Computed values

the reaction Ti(CH3CH(CH2)CH3)F3* + H* → TiF3* + CH3CH(CH3)CH3* on Al-terminated Al3Ti(110)
functional: optB88-vdW//rev-vdW-DF2
remark: this method puts whole depositions too far uphill
reaction energy E_rxn, non-interacting separate adsorbates: -0.01 eV